First-principles data

Task: estimate the PBEsol result for Ru2FeAl (Fm-3m) (spins tetrahedral).
Answer: average nearest-neighbour interatomic distance 2.554 Å

Q: What does r2SCAN give for AgSb2PSe2 (No. 119) (on the lattice of AgIn2PSe2)?
A: The average nearest-neighbour interatomic distance is 2.573 Å and the mean distance between the antimony site and the 4 closest atoms is 2.661 Å.

Q: What does r2SCAN give for LaBiO3 (No. 164) (on the lattice of YBiO3)?
A: The average nearest-neighbour interatomic distance is 2.344 Å and the mean distance between the lanthanum site and the 4 closest atoms is 2.315 Å.

Task: estimate the rVV10 result for MnSnSe4 (No. 10) (spins 90° spiral).
Answer: average nearest-neighbour interatomic distance 2.570 Å

Task: estimate the PBEsol result for Sr4Ga2Ge2BiAs (No. 6) (on the lattice of Sr4Al2Ge2BiAs).
Answer: average nearest-neighbour interatomic distance 2.740 Å and mean distance between the gallium site and the 3 closest atoms 2.537 Å

Task: estimate the r2SCAN result for Y3MnAl3Ga2 (P-62m) (on the lattice of Y3MnAl3Si2).
Answer: average nearest-neighbour interatomic distance 2.750 Å and mean distance between the gallium site and the 9 closest atoms 2.864 Å

Q: What does PBEsol give for NbMnPt4Al2 (No. 123) (on the lattice of CrMnPt4Al2)?
A: The average nearest-neighbour interatomic distance is 2.647 Å and the mean distance between the niobium site and the 12 closest atoms is 2.768 Å.

Task: estimate the PBEsol result for IrCu5 (No. 65) (on the lattice of IrNi5).
Answer: average nearest-neighbour interatomic distance 2.464 Å and mean distance between the copper site and the 12 closest atoms 2.498 Å

Q: What does r2SCAN give for delafossite PtCoO2 (+3.38% shear strain between [1-100] and [0001])?
A: The average nearest-neighbour interatomic distance is 1.918 Å, the min. O–1NN distance is 1.891 Å and the longest O bond length in the first coordination shell is 2.001 Å.

Task: estimate the r2SCAN result for Cu2CdSnTe4 (No. 121) (+3% uniaxial strain along [110], other dimensions held).
Answer: average nearest-neighbour interatomic distance 2.668 Å, min. Te–1NN distance 2.603 Å and longest Te bond length in the first coordination shell 2.881 Å

Task: estimate the r2SCAN+rVV10 result for ZrW4Se10 (No. 164) (on the lattice of ZrTi4Se10).
Answer: average nearest-neighbour interatomic distance 2.595 Å and mean distance between the tungsten site and the 6 closest atoms 2.580 Å

Q: What does HSE06 give for HfO2 (Pmn21) (+2.25% shear strain between [100] and [010])?
A: The average nearest-neighbour interatomic distance is 2.070 Å, the min. Hf–1NN distance is 2.059 Å and the longest Hf bond length in the first coordination shell is 2.316 Å.

Q: What does PBEsol give for TaTiCo6 (No. 25) (+2% biaxial strain in the (001) plane, other dimensions held)?
A: The average nearest-neighbour interatomic distance is 2.472 Å, the min. Ti–1NN distance is 2.524 Å and the longest Ti bond length in the first coordination shell is 2.639 Å.

Q: What does r2SCAN give for LaLiCu2Ni2 (No. 164) (+2% biaxial strain in the (10-10) plane, other dimensions held)?
A: The average nearest-neighbour interatomic distance is 2.521 Å, the min. La–1NN distance is 3.022 Å and the longest La bond length in the first coordination shell is 3.387 Å.

Task: estimate the r2SCAN result for RaIrNiSe6 (No. 149) (on the lattice of RaIrPtSe6).
Answer: average nearest-neighbour interatomic distance 2.514 Å and mean distance between the nickel site and the 6 closest atoms 2.378 Å

Q: What does r2SCAN give for FeAg3F7 (No. 65) (+1.8% shear strain between [100] and [001])?
A: The average nearest-neighbour interatomic distance is 2.068 Å, the min. Fe–1NN distance is 1.920 Å and the longest Fe bond length in the first coordination shell is 1.951 Å.

Q: What does r2SCAN give for SrAg2Pb2 (No. 129) (on the lattice of SrAg2Sn2)?
A: The average nearest-neighbour interatomic distance is 2.910 Å and the average Pb-site bond length (first coordination sphere) is 2.808 Å.

Q: What does r2SCAN give for RaSr2PdO5 (No. 71) (+1.6% uniaxial strain along [010], other dimensions held)?
A: The average nearest-neighbour interatomic distance is 2.244 Å, the min. Ra–1NN distance is 2.998 Å and the longest Ra bond length in the first coordination shell is 3.065 Å.

Task: estimate the r2SCAN+D3(BJ) result for TiSnSSe3 (No. 8) (+2% biaxial strain in the (100) plane, other dimensions held).
Answer: average nearest-neighbour interatomic distance 2.564 Å, min. Ti–1NN distance 2.405 Å and longest Ti bond length in the first coordination shell 2.658 Å

Task: estimate the r2SCAN+rVV10 result for SbBS (No. 166) (on the lattice of SbBSe).
Answer: average nearest-neighbour interatomic distance 2.407 Å and mean distance between the sulfur site and the 3 closest atoms 2.604 Å

Q: What does HSE06+D3 give for GeBr3 (R-3) (on the lattice of SiBr3)?
A: The average nearest-neighbour interatomic distance is 2.284 Å and the mean distance between the germanium site and the 4 closest atoms is 2.324 Å.

Q: What does r2SCAN give for Lu3O (R-3c) (on the lattice of Y3O)?
A: The average nearest-neighbour interatomic distance is 2.452 Å and the mean distance between the lutetium site and the 2 closest atoms is 2.452 Å.

Q: What does r2SCAN give for LaPdIn2Si (I4mm) (+5.4% shear strain between [001] and [100])?
A: The average nearest-neighbour interatomic distance is 2.650 Å, the min. Si–1NN distance is 2.322 Å and the longest Si bond length in the first coordination shell is 2.322 Å.

Task: estimate the r2SCAN result for InGa3AsSb3 (Amm2) (on the lattice of InAl3AsSb3).
Answer: average nearest-neighbour interatomic distance 2.593 Å and mean distance between the gallium site and the 4 closest atoms 2.641 Å